Simulation summary

SOGGA run on A15 Nb₃Sn in Pm3̄n, Li(Nb), 1 in 24 (remark: doubtful: it includes the strain energy of another functional's geometry) finished: energy of substitution = 0.59 eV
DFT-LDA run on ZrAl8B18 in R-3m, far pair finished: density of states N(E) averaged over approximately EF ± 0.4 eV = 0.133 states/eV per atom
DFT (r2SCAN) run on MnP-type NiSi, V(Si)×, 32-atom cell finished: density of states N(E) averaged over approximately EF ± 0.4 eV = 0.271 states/eV per atom
r2SCAN+SOC run on Sc4C2SSe in P-6m2, (11-20) surface, 6.9 Å film finished: electron affinity = 3.13 eV
DFT (r2SCAN) run on Sc₂Cu₄Al₅Ga in Cmmm finished: average distance between Ga and its 8 nearest neighbours = 2.548 Å
MACE-MPA-0 (machine-learned potential) run on Ti4Mo in P21/m, (010) surface, 6.5 Å film finished: surface energy γ = 1.68 J/m^2
hybrid DFT (HSE06) run on Sr₃ZnTaNbO₉ in P3m1 finished: calculated VBM–CBM gap = 4.67 eV
LDA+SOC run on Ti₂Nb₂GaC₃ in P6₃/mmc, Zr(Ti), 25% Zr finished: density of states N(E) averaged over approximately EF ± 0.4 eV = 0.458 states/eV per atom
hybrid DFT (HSE06) run on CuAlSeTe(010) in Cc, 12.2 Å film finished: electron affinity = 3.69 eV
DFT (r2SCAN) run on Zr₂RuGa₃(101̄0) in P6₃/mmc, 4.5 Å film finished: density of states N(E) averaged over approximately EF ± 0.2 eV = 0.942 states/eV per atom
EAM (force field) run on Ni₃Cu₂Al in P3̄m1 finished: mean atomic volume = 11.9 Å^3/atom
PET-OMAD-S (machine-learned potential) run on Mg3Sc4Hf in P4/mmm, neutral Sc vacancy (next to 4 Hf, 4 Mg and 4 Sc), 32-atom cell, from the pure elements finished: energy of formation = 1.84 eV